{"compound": "C28H34CuN4O6", "space_group": "P-1, triclinic", "method": "r2SCAN+rVV10", "energy above the ground-state hull [meV atom⁻¹]": 166, "crystal binding energy relative to isolated atoms [eV per atom]": 4.82, "D_calc [g/cm³]": 1.46}
{"compound": "Ag1 Ba1 Lu1 Te3", "space_group": "Cmcm, orthorhombic", "method": "r2SCAN+rVV10", "main component V_zz of the EFG tensor at Ag [×10²¹ V/m²]": 1.53, "asymmetry parameter of the electric field gradient at Ag": 0.70, "main component V_zz of the EFG tensor at Ba [×10²¹ V/m²]": -1.62, "asymmetry parameter of the electric field gradient at Ba": 0.11, "Ba quadrupolar coupling magnitude [MHz]": 9.25, "highest-frequency Ba NQR line [MHz]": 4.63}